formula	space group	theory	result
Ca₃AcTi₄O₁₂	Pm, monoclinic	HSE06	largest sphere-integrated Ti moment magnitude 0.18 Bohr magnetons
KCdVCl6	Cc	HSE06	largest sphere-integrated V moment magnitude 1.75 Bohr magnetons
La₂NiRhO₆	C2/m, monoclinic	HSE06	largest sphere-integrated Ni moment magnitude 1.69 Bohr magnetons; largest sphere-integrated Rh moment magnitude 0.64 Bohr magnetons; largest sphere-integrated O moment magnitude 0.10 Bohr magnetons
C16H12CuN8	C2/c	HSE06	largest sphere-integrated Cu moment magnitude 0.75 Bohr magnetons
KCoIrCl₆	C2, monoclinic	HSE06	largest sphere-integrated Co moment magnitude 2.69 Bohr magnetons
Fe(SeO4)F	C2/c	HSE06	largest sphere-integrated Fe moment magnitude 4.08 Bohr magnetons
Cu(OH)Cl	P21/c	HSE06	largest sphere-integrated Cu moment magnitude 0.75 Bohr magnetons
Mn₄(PO₄)₃	Cc, monoclinic	HSE06	largest sphere-integrated Mn moment magnitude 4.28 Bohr magnetons